With RPBE//r2SCAN+rVV10, we obtain for the reaction Al* + 3 F* + SiH4(g) → Al vacancy + AlHF2(g) + SiH3F(g) at a top Al atom (originally bonded to 5 F) on a-AlF3 (1.39 nm² surface cell) (remark: r2SCAN+rVV10 missed its lab check on which materials etch; one site of one small amorphous model) an overall reaction energy per atom removed of 2.88 eV. Calculations on the gas-phase dissociative ionization e⁻ + Si(OH)(OMe)3 → Si(OH)(OMe)2⁺ + OCH3 + 2 e⁻ with ωB97M-V//ωB97X-D3(BJ) (remark: not checked against measurements) yield a thermochemical threshold energy at 0 K of 11.49 eV. With HSE06 on r2SCAN geometries, we obtain for an O atom (bonded to 2 In, 1 Ga and 1 Zn; 2.91 Å from the defect) at an O vacancy (charge +2; the missing O was bonded to 1 In and 2 Zn; nearest metals In at 2.2 Å, Zn at 2.4 Å, Zn at 2.5 Å, Ga at 2.7 Å and Ga at 2.8 Å) in amorphous InGaZnO4 (remark: such values missed their lab check; a learned potential made the glass) a quadrupole coupling C_Q of ¹⁷O of -1.67 MHz. With r2SCAN meta-GGA, we obtain for an O atom (bonded to 3 In and 1 Zn; 3.94 Å from the defect) at an O vacancy holding one H (charge +1; as H on metal; the missing O was bonded to 2 In and 2 Ga; nearest metals Ga at 2.1 Å, In at 2.2 Å, In at 2.2 Å, Ga at 2.4 Å and In at 3.5 Å) in amorphous In-Ga-Zn oxide (In:Ga:Zn = 3:2:1) (remark: not checked against measurements; a learned potential made the glass; without the cell's charged background, about 0.2 eV higher per unit of positive charge; with the core hole its sign may differ) an initial-state O 1s binding-energy shift (relative to its element's mean in the defect-free film) of 0.73 eV and an initial-state O 1s binding-energy shift (relative to the same atom without the defect) of -0.01 eV. With RPBE, we obtain for Cl at the Σ11 STGB (boundary plane (332), tilt axis [1-10]) in fcc Cu (areal solute density 0.83 atoms/nm²) (remark: the same calculation in r2SCAN missed its lab check) a segregation energy from its most stable site in bulk Cu (negative if bound) (most stable site) of -0.82 eV. Calculations on H2O adsorbed on a full inhibitor layer of (dimethylamino)trimethylsilane (bound by SiMe3(NMe2) + H* → SiC3H9* + C2H7N; 2.8 per nm²) on Cu2O(100) with a bridging OH density of 5.6 nm⁻², as a model of the native oxide on Cu (10 Pa gas pressure, 1.43 nm² cell) with transition-state theory on r2SCAN+rVV10 (remark: this method missed its lab check on layers' densities and losses) yield a log10 of the equilibrium fractional coverage by the intact molecule, ignoring reactions (250 °C) of -9.7. Calculations on the gas-phase dissociative electron attachment e⁻ + AsH2(OiPr) → AsH(OiPr)⁻ + H with B2GP-PLYP-D3(BJ)//ωB97X-D3(BJ) (remark: not checked against measurements) yield a thermochemical threshold energy at 0 K of 1.88 eV. With HSE06 on r2SCAN geometries, we obtain for an O atom (bonded to 2 In and 2 Zn; 3.39 Å from the defect) at interstitial H (charge -1; as H on metal; nearest metals Zn at 1.7 Å, Zn at 1.8 Å, In at 2.1 Å, Zn at 3.1 Å and Zn at 3.7 Å) in In-Zn-O in the amorphous phase (In:Zn at. ratio 1:2) (remark: such values missed their lab check; a learned potential made the glass; usually not the lowest form at this charge; the sign means little, as η is near 1) a quadrupole coupling C_Q of ¹⁷O of -3.97 MHz. Calculations on gaseous TaCl5(PH3)⁻ (doublet, anion of: pentachloro(phosphine)tantalum) with ωB97X-D3(BJ) yield a zero-point energy of 0.919 eV. Calculations on Hf(MeCp)(NH2) adsorbed on Hf/N-terminated HfN(100) with r2SCAN+rVV10//rev-vdW-DF2 (remark: the same calculation in rev-vdW-DF2 missed its lab check; the program warned about an electronic state) yield a formation energy (against Hf(s), CH4(g), NH3(g) and H2(g)) of 3.70 eV. Calculations on an N atom (in C10H31N5Ta; bonded to 2 C and Ta; one of 4 alike) of reacted Ta(NMe2)5 (turned into C10H31N5Ta (with H from the slab, on O)) on amorphous SiO2 with 4.1 OH per nm² (coverage 0.69 per nm²) with HSE06 ΔSCF on r2SCAN+rVV10 geometries (remark: not checked against measurements; one small patch, and a learned potential made the glass; the surface is metastable, as it has a lower form; other products may be lower) yield a core-level N 1s binding-energy shift (relative to N bonded to 2 C and Ta in gaseous Ta(NMe2)5, the mean over its unlike such atoms) of -0.14 eV. With r2SCAN meta-GGA, we obtain for F_i-F_i in 4H-SiC (most favourable atomic arrangement for each defect charge) (remark: not checked against measurements) a lowest principal value of the elastic dipole (positive if it expands the crystal) (charge 0) of 13.7 eV, a middle principal value of the elastic dipole (positive if it expands the crystal) (charge 0) of 18.0 eV and a highest principal value of the elastic dipole (positive if it expands the crystal) (charge 0) of 41.9 eV. With r2SCAN+rVV10//rev-vdW-DF2, we obtain for surface-bound CH3CH(CH3)NCCH2 on silicon-terminated CoSi2(111) (remark: the same calculation in rev-vdW-DF2 missed its lab check on binding energies) a harmonic free energy of adsorption at 10 Pa (200 °C) of -1.31 eV, a harmonic free energy of adsorption at 10 Pa (300 °C) of -1.00 eV and a harmonic free energy of adsorption at 10 Pa (400 °C) of -0.70 eV. Calculations on a Zn_Si center in diamond cubic Si (space group Fd-3m) ([defect] = 1×10²⁰ cm⁻³, q = -2, ignoring scattering from mobile carriers) with r2SCAN + T-matrix and Boltzmann transport (remark: this method missed its lab check on dopants that give free carriers) yield a reduction of the lattice thermal conductivity at 300 K of 46 % and an added thermal resistivity at 300 K of 5.1 m K/kW. Calculations on the NH2⁻ + SnF fragmentation channel in DEA to gaseous SnF(NH2) with r2SCAN-D4//ωB97X-D3(BJ) (remark: not checked against measurements) yield a thermochemical threshold energy at 0 K of 2.71 eV. Calculations on a surface W atom (bonded to 10 W, and to C of the adsorbate; 0.1 Å above the adsorbate-free surface's top heavy atom; one of 2 alike) beside the adsorbed product of the step CoCp(CO)2 → Co(C5H5)(CO)* + CO* on bare W(110) (coverage 0.88 per nm²) with RPBE ΔSCF on r2SCAN+rVV10 geometries (remark: its lab check passed, but had no case like this; the product may have lower forms) yield a core-level W 4f7/2 binding energy (from the Fermi level, calibrated to one measured line) of 31.20 eV and a core-level W 4f7/2 binding-energy shift (relative to the substrate's own line) of -0.19 eV. With HSE06 hybrid DFT, we obtain for an O vacancy with added 2 H near the interface of amorphous SiO2 on amorphous InGaZnO4 (model 2) (in the amorphous InGaZnO4, 0.5 Å away from interface 1) (remark: one site in one model; includes a wider rearrangement of the stack; a lower structure may be missing; the passivant doesn't stay bonded at the defect; a nearby site is lower; a lower state of another sort isn't counted; an unsure charge correction; not checked against measurements) a binding energy (positive if bound) relative to 2 free H atoms (Fermi level at the VBM of amorphous InGaZnO4) of 10.11 eV and a binding energy (positive if bound) relative to 2 free H atoms (Fermi level at mid-gap of amorphous InGaZnO4) of 7.49 eV. Calculations on an isolated neutral Kr–Ba atom pair (different orbitals for different spins, lowest state found) with scalar-relativistic r2SCAN yield a net number of unpaired spins (0.35 Å apart) of 2, a net number of unpaired spins (0.4 Å apart) of 2, a net number of unpaired spins (0.45 Å apart) of 0.00, a net number of unpaired spins (0.5 Å apart) of 2, a net number of unpaired spins (0.6 Å apart) of 6 and a net number of unpaired spins (0.7 Å apart) of 0.00. Calculations on the reaction PH3(g) + CH3* → PH2* + CH4(g) (exchange with a surface group; the molecule's H atom bonds to the surface group's C atom, and the rest of the molecule stays on the surface) at a surface Al atom on otherwise clean AlAs(110) surface (H bonded to a neighbouring As, A = 1.36 nm² per cell) with HSE06-D3(BJ)//r2SCAN+rVV10 (remark: not checked against measurements) yield an activation barrier (from the adsorbed state) of 1.11 eV, a transition-state energy (relative to the separated reactants) of -0.17 eV and a reverse barrier (from the adsorbed products) of 0.87 eV. Calculations on SiH3/RuAl(110), clean surface (adsorbed as the whole molecule, 1.00 per square nanometre) with rev-vdW-DF2 (remark: the same calculation in r2SCAN+rVV10 missed its lab check; partly dissociated, with a bond stretched by over 18%; at best metastable, as a reacted form is lower in r2SCAN+rVV10) yield an adsorption energy (negative if bound) of -2.89 eV. Calculations on dissociation of adsorbed SiH3Br into SiH2Br* and H* on Si-terminated t-WSi2(112) (tetragonal) with harmonic transition-state theory on rev-vdW-DF2 (remark: this method missed its lab check on barriers) yield a log10 of the forward rate constant in s⁻¹ (200 °C) of 7.1, a log10 of the forward rate constant in s⁻¹ (300 °C) of 7.8, a log10 of the forward rate constant in s⁻¹ (400 °C) of 8.3, a log10 of the backward rate constant in s⁻¹ (300 °C, per site at unit coverages) of -1.8 and a log10 of the reaction probability per collision from the gas (300 °C) of -4.3. Calculations on N on O's site in amorphous In-Ga oxide (In:Ga = 1:2) (at an O site originally bonded to Ga at 1.84 Å, In at 2.11 Å, In at 2.19 Å) with HSE06 (relaxed in HSE06) (remark: a learned potential made the glass; not checked against measurements, and a related check on crystals missed; one site in one model) yield a transition level below conduction band (0/-1) of 1.07 eV and a transition level above valence band (0/-1) of 2.02 eV. Calculations on the reaction Al(EtCp)Cl* → AlCl* + (EtCp)* on Al/Ir-terminated IrAl(110) with optB88-vdW//rev-vdW-DF2 (remark: the same calculation in rev-vdW-DF2 missed its lab check) yield an activation barrier from the adsorbed reactant of 0.20 eV. With r2SCAN meta-GGA, we obtain for an In atom (bonded to 5 O and 1 H; to 5 O without the defect; 2.34 Å from the defect) at an O vacancy holding one H (charge +1; as H on metal; the missing O was bonded to 3 In; nearest metals In at 2.3 Å, In at 2.7 Å, In at 2.8 Å, In at 2.8 Å and In at 3.6 Å) in a-In2O3 (remark: not checked against measurements; a learned potential made the glass; without the cell's charged background, about 0.2 eV higher per unit of positive charge; with the core hole its sign may differ) an initial-state In 1s binding-energy shift (relative to its element's mean in the defect-free film) of 0.08 eV and an initial-state In 1s binding-energy shift (relative to the same atom without the defect) of 0.01 eV. With HSE06 hybrid DFT, we obtain for Al on Zr's site next to a vacancy of O in monoclinic ZrO2 (space group P21/c) (in its lowest form at each charge) (remark: the supercell may bias an open shell's anisotropy; not checked against measurements) a slope of the formation energy with tensile biaxial strain in the (001) plane (charge 0) of 108 meV/% and a slope of the formation energy with tensile strain under uniaxial stress along [100] (charge 0) of 13 meV/%. Calculations on Si-N bond scission by aqueous H3PO4 in SiF3-NHSiH3 (a model cluster for Si3N4) (associative pathway, 3 additional explicit waters, etchant concentration 1 mol/L) with DLPNO-CCSD(T)/CBS//B3LYP-D4 plus ωB97M-V/SMD solvation (remark: this method missed its lab check) yield a Gibbs energy of the third intermediate relative to the separated reactants (adduct, 25 °C) of -20.7 kJ/mol, a Gibbs energy of the fourth transition state relative to the separated reactants (Si-N breaks and 3 H transfers, 25 °C) of 22.7 kJ/mol and a Gibbs energy of the product complex relative to the separated reactants (25 °C) of -36.3 kJ/mol. Calculations on gaseous RhI4 (name: rhodium tetraiodide) with ωB97X-D3(BJ) yield a Hirshfeld charge on the Rh atom of 0.23 e, a least positive Hirshfeld charge on one I atom of -0.10 e, a most positive Hirshfeld charge on one I atom of -0.02 e, a Hirshfeld spin population on the Rh atom of 0.53, a lowest Hirshfeld spin population on one I atom of 0.06 and a highest Hirshfeld spin population on one I atom of 0.17. With B2GP-PLYP-D3(BJ)//ωB97X-D3(BJ), we obtain for the electron-attachment-induced fragmentation of vapor-phase SiH2(NH2) into SiH(NH2)⁻ and neutral H (remark: not checked against measurements) a thermochemical threshold energy at 0 K of 2.28 eV. With transition-state theory on optB88-vdW//r2SCAN+rVV10, we obtain for tricarbonyl(1,3-cyclohexadiene)ruthenium adsorbed on a-HfO2 (6.7 OH/nm²) (10 Pa gas pressure, 1.19 nm² cell) (remark: not checked against measurements; one patch of a glass that a learned potential made) a log10 of the equilibrium fractional coverage by the intact molecule, ignoring reactions (250 °C) of -3.8. With transition-state theory with Eckart tunneling on PBE0-D3(BJ)//ωB97X-D3(BJ), we obtain for the homogeneous gas reaction in which Al(CH3)2Cl and Si2H6 swap ligands to yield AlH(CH3)Cl and CH3SiH2SiH3 (remark: not checked against measurements) a log10 of the rate constant in cm³ molecule⁻¹ s⁻¹ (100 °C, high-pressure limit) of -27.1, a log10 of the rate constant in cm³ molecule⁻¹ s⁻¹ (200 °C, high-pressure limit) of -24.6, a log10 of the rate constant in cm³ molecule⁻¹ s⁻¹ (300 °C, high-pressure limit) of -22.9 and a log10 of the rate constant in cm³ molecule⁻¹ s⁻¹ (400 °C, high-pressure limit) of -21.7. With r2SCAN+rVV10, we obtain for FE-phase HfO2 (Pca21) with [Al] = 6.25% of cation sites, compensating [V_O] = 1.56% of O sites and the dopants filling consecutive cation c-planes one by one (at zero stress, Hf30Al2O63 supercell without domain walls, tensor axes: 1 long axis, 3 along P (P = 0 in fluorite)) (remark: not checked against measurements) a piezoelectric constant d33 of -2.0 pm/V, a piezoelectric constant d31 of -4.5 pm/V, a piezoelectric constant d32 of -1.2 pm/V, a piezoelectric constant d15 of -4.2 pm/V, a piezoelectric constant d24 of 6.7 pm/V and a piezoelectric constant d33,f of a clamped film (along c) of -3.54 pm/V. Calculations on the reaction SiCl3CH3* → SiCl2CH3* + Cl* on Si-terminated ZrSi2(021) (axes c < a < b) with RPBE//rev-vdW-DF2 (remark: DFT didn't follow the whole path; the reactant is unbound in this method, so this means little) yield an activation barrier from the adsorbed reactant of 0.79 eV.